Calculated properties

Calculations on CaCdVO4 (Cm) with DFT-PBEsol yield a net magnetization of 0.14 μB per atom.

Calculations on Br5Cs2MoO (#107) with AM05 yield a net magnetization of 0.11 μB per atom.

Calculations on AgCuTi (#107) with r²SCAN+SOC yield a net magnetization of 0.21 μB per atom.

Calculations on MnAl (Pm-3m) (+1.6% biaxial strain in the (110) plane) with hybrid DFT (HSE06) yield a net magnetization of 1.84 μB per atom.

With vdW-DF-C09, we obtain for MnSnS4 (P2/m) a net magnetization of 0.49 μB per atom.

Calculations on HfSe4V (#10) with r²SCAN+D3(BJ) yield a net magnetization of 0.19 μB per atom.

With r²SCAN+SOC, we obtain for Cu3Au-type GeMn3 a net magnetization of 2.35 μB per atom. As measured, GeMn3 (D0_22, I4/mmm) has a saturation moment per atom of 0.23 μB (298 K, composition Mn3.4Ge).

Calculations on rutile MoO2 (P42/mnm) (+2.4% shear strain between [110] and [001]) with vdW-DF (remark: doubtful: the run may have ended in a false, metastable or unconverged electronic or spin state) yield a net magnetization of 0.00 μB per atom.

Calculations on MnIrRhSn (Pmmm) with WC (remark: not the ground state) yield a net magnetization of 1.06 μB per atom.

With DFT-PBEsol, we obtain for MnRh2Ta (#123) a net magnetization of 0.54 μB per atom.

With DFT (r2SCAN), we obtain for AuCMnSc2 (#123) (at 4 GPa) (remark: not the ground state) a net magnetization of 0.62 μB per atom.

With vdW-DF2, we obtain for INU (#129) a net magnetization of 0.67 μB per atom.

Calculations on MnRh4 (#87) with r²SCAN+SOC (remark: not the ground state) yield a net magnetization of 0.65 μB per atom.

Calculations on Ce6Ga2NO (#225) with PBEsol+SOC yield a net magnetization of 0.31 μB per atom.

With MS1, we obtain for BiCoK3MgO6 (#5) (remark: doubtful: the run may have ended in a false, metastable or unconverged electronic or spin state) a net magnetization of 0.08 μB per atom.

With DFT (r2SCAN), we obtain for VPd3 (Pm-3m) (+1.6% biaxial strain in the (111) plane) (remark: not the ground state) a net magnetization of 0.38 μB per atom.